Calculated properties

CsBi<sub>6</sub>NiGe<sub>4</sub>Te<sub>18</sub> (P-3m1); r2SCAN+rVV10; crystallographic density D<sub>x</sub>: 5.30 g/cm3; energy relative to competing phases: 97 meV/atom; atomisation energy per atom: 2.92 eV/atom; density of states at the Fermi level: 0.31 per eV per atom
osmium disilicide (Cmce); r2SCAN; crystallographic density D<sub>x</sub>: 9.66 g/cm3; energy relative to competing phases: -105 meV/atom; atomisation energy per atom: 6.30 eV/atom [lab value: density 9.66 g/cm³ (orthorhombic, X-ray density, X-ray diffraction)]
Ta<sub>4</sub>FeSi (P4/mcc); r2SCAN; crystallographic density D<sub>x</sub>: 13.99 g/cm3; energy relative to competing phases: 43 meV/atom; atomisation energy per atom: 7.17 eV/atom; density of states at the Fermi level: 0.69 per eV per atom
lithium dichromate (P-1); r2SCAN+rVV10; crystallographic density D<sub>x</sub>: 3.10 g/cm3; energy relative to competing phases: 12 meV/atom; atomisation energy per atom: 4.78 eV/atom
Nb5Se8 (P63/mmc); r2SCAN+rVV10; crystallographic density D<sub>x</sub>: 6.64 g/cm3; energy relative to competing phases: -21 meV/atom; atomisation energy per atom: 5.32 eV/atom; density of states at the Fermi level: 0.33 per eV per atom
NaV6S8 (P2); r2SCAN; crystallographic density D<sub>x</sub>: 3.69 g/cm3; atomisation energy per atom: 4.79 eV/atom; density of states at the Fermi level: 0.169 per eV per atom
YPd4Cu6Au2 (Immm); r2SCAN; crystallographic density D<sub>x</sub>: 11.27 g/cm3; energy relative to competing phases: 18 meV/atom; atomisation energy per atom: 4.22 eV/atom; density of states at the Fermi level: 0.34 per eV per atom
Tb<sub>2</sub>Ni<sub>2</sub>Al (Immm); r2SCAN; crystallographic density D<sub>x</sub>: 8.25 g/cm3; energy relative to competing phases: -8 meV/atom; density of states at the Fermi level: 0.57 per eV per atom
Th<sub>3</sub>SiC (Cmcm); r2SCAN; crystallographic density D<sub>x</sub>: 10.11 g/cm3; atomisation energy per atom: 6.50 eV/atom; density of states at the Fermi level: 0.64 per eV per atom
ordered Zr<sub>0.5</sub>Ti<sub>0.5</sub>Sn<sub>2</sub> (F222); r2SCAN+rVV10; crystallographic density D<sub>x</sub>: 7.85 g/cm3; energy relative to competing phases: 39 meV/atom; atomisation energy per atom: 4.48 eV/atom; density of states at the Fermi level: 0.37 per eV per atom
Th<sub>4</sub>MnFe<sub>3</sub>Si<sub>4</sub> (P-42m); r2SCAN; crystallographic density D<sub>x</sub>: 8.96 g/cm3; energy relative to competing phases: 33 meV/atom; atomisation energy per atom: 5.47 eV/atom; density of states at the Fermi level: 0.52 per eV per atom
Ba7NiIr8F48 (P1); r2SCAN; crystallographic density D<sub>x</sub>: 6.27 g/cm3; energy relative to competing phases: 29 meV/atom; atomisation energy per atom: 4.44 eV/atom
Pm32PN31 (Cm); r2SCAN; crystallographic density D<sub>x</sub>: 7.87 g/cm3; energy relative to competing phases: 26 meV/atom
scandium tellurate (P321); r2SCAN+rVV10; crystallographic density D<sub>x</sub>: 4.92 g/cm3; energy relative to competing phases: -72 meV/atom; atomisation energy per atom: 5.88 eV/atom
ScHfSb (I4/mmm); r2SCAN; crystallographic density D<sub>x</sub>: 8.42 g/cm3; energy relative to competing phases: 33 meV/atom; atomisation energy per atom: 5.07 eV/atom; density of states at the Fermi level: 0.92 per eV per atom
MoTeSe (P6<sub>3</sub>mc); r2SCAN+rVV10; crystallographic density D<sub>x</sub>: 7.29 g/cm3; energy relative to competing phases: 24 meV/atom; atomisation energy per atom: 4.24 eV/atom
KY2SbTe2 (P-3m1); r2SCAN+rVV10; crystallographic density D<sub>x</sub>: 4.97 g/cm3; energy relative to competing phases: 8 meV/atom; atomisation energy per atom: 4.47 eV/atom
Mg<sub>2</sub>InSbO<sub>6</sub> (R3); r2SCAN; crystallographic density D<sub>x</sub>: 5.65 g/cm3; energy relative to competing phases: -3 meV/atom; atomisation energy per atom: 4.79 eV/atom [lab value: Mg2InSbO6 (rhombohedral Mg3TeO6 type, R-3): density 5.43 g/cm³ (X-ray density)]
silicon dioxide (I-42d); r2SCAN+rVV10; crystallographic density D<sub>x</sub>: 2.31 g/cm3; energy relative to competing phases: 20 meV/atom; atomisation energy per atom: 6.54 eV/atom [lab value: SiO2 (amorphous, fused quartz glass): density 2.2 g/cm³ (293 K); SiO2 (phase not stated): cohesive energy 6.43 eV per atom (heats of formation)]
Hf<sub>2</sub>TeO<sub>7</sub> (P2<sub>1</sub>/c); r2SCAN; crystallographic density D<sub>x</sub>: 8.07 g/cm3; energy relative to competing phases: 65 meV/atom; atomisation energy per atom: 6.09 eV/atom
CoMnAl<sub>2</sub>O<sub>6</sub> (R3); r2SCAN+U; crystallographic density D<sub>x</sub>: 4.82 g/cm3; energy relative to competing phases: 66 meV/atom
CaCuF<sub>4</sub> (I4/mcm); r2SCAN+U; crystallographic density D<sub>x</sub>: 4.00 g/cm3; energy relative to competing phases: -13 meV/atom
La<sub>2</sub>Ir<sub>2</sub>In (P4/mbm); r2SCAN; crystallographic density D<sub>x</sub>: 10.83 g/cm3; energy relative to competing phases: 77 meV/atom; atomisation energy per atom: 5.61 eV/atom; density of states at the Fermi level: 0.45 per eV per atom
Y5Ru3 (P63/mcm); r2SCAN; crystallographic density D<sub>x</sub>: 6.70 g/cm3; energy relative to competing phases: 36 meV/atom; atomisation energy per atom: 5.23 eV/atom; density of states at the Fermi level: 0.66 per eV per atom
Ba32Y15IrO48F16 (Cm); r2SCAN; crystallographic density D<sub>x</sub>: 5.61 g/cm3; energy relative to competing phases: 13 meV/atom; atomisation energy per atom: 5.95 eV/atom
Ti<sub>6</sub>C<sub>5</sub>Sb (R3m); r2SCAN; crystallographic density D<sub>x</sub>: 5.57 g/cm3; energy relative to competing phases: 15 meV/atom; atomisation energy per atom: 6.63 eV/atom; density of states at the Fermi level: 0.19 per eV per atom
Ca2Fe2O5 (Pbam); r2SCAN+U; crystallographic density D<sub>x</sub>: 4.21 g/cm3; energy relative to competing phases: 40 meV/atom [lab value: Ca2Fe2O5 (Pnma): density 3.98 g/cm³]
HgB4O7 (Pmn21); r2SCAN; crystallographic density D<sub>x</sub>: 6.01 g/cm3; energy relative to competing phases: 34 meV/atom; atomisation energy per atom: 5.95 eV/atom
K6Li3Al3Sb2As4 (C222); r2SCAN+rVV10; crystallographic density D<sub>x</sub>: 3.19 g/cm3; energy relative to competing phases: 55 meV/atom; atomisation energy per atom: 2.89 eV/atom
MnGeO<sub>4</sub> (Cmmm); r2SCAN+U; crystallographic density D<sub>x</sub>: 5.70 g/cm3; energy relative to competing phases: 0 meV/atom
Ge<sub>3</sub>I<sub>4</sub>Br<sub>2</sub> (P2<sub>1</sub>/c); r2SCAN+D4; crystallographic density D<sub>x</sub>: 4.62 g/cm3; energy relative to competing phases: 12 meV/atom
CsLiB2C14 (Pmm2); r2SCAN; crystallographic density D<sub>x</sub>: 2.52 g/cm3; energy relative to competing phases: 14 meV/atom; atomisation energy per atom: 6.87 eV/atom; density of states at the Fermi level: 0.01 per eV per atom